Computed values

At the PBE level, PbSi₉(112̄0) surface (space group R3m) (4.0 Å thick layer) shows a mean distance to the nearest neighbour of 2.365 Å, a distance between the film's outermost nuclei of 3.626 Å and a shortest distance between two atoms of 2.278 Å.
At the PBE level, ilmenite-type NaNbO₃(101̄1) surface (space group R3̄) (4.5 Å thick layer) shows a mean distance to the nearest neighbour of 1.939 Å, a distance between the film's outermost nuclei of 3.890 Å and a shortest distance between two atoms of 1.777 Å.